Computed values

Crystal & Symmetry & Functional & Calculated band gap [eV] \\
\hline
Y₆WO₁₂ & R3̄, no. 148 & HSE06 & 4.6 \\